Simulation summary

| compound | space group | theory | remark | result |
|---|---|---|---|---|
| Cu2CdSnSeTe3 | No. 8 | r²SCAN | - | lattice parameter along the a axis 8.697 Å; unit-cell edge length b 8.716 Å; lattice parameter c 7.447 Å; mass per unit volume 5.914 g/cm3; average nearest-neighbor distance ⟨d_NN⟩ 2.546 Å |
| Sn3Ge5S8 | No. 8 | r²SCAN | doubtful: it includes the strain energy of another functional's geometry | formation enthalpy -0.23 eV per atom |
| C13H9BrN2O2Se | No. 14 | rVV10 | without LO-TO splitting | highest Γ-point phonon frequency 3137 cm-1 |
| CsPdO6Cl | P312 | SevenNet-l3i5 (machine-learned potential) | - | lowest ω_opt(Γ) (< 0 if imaginary) -261.0 cm-1 |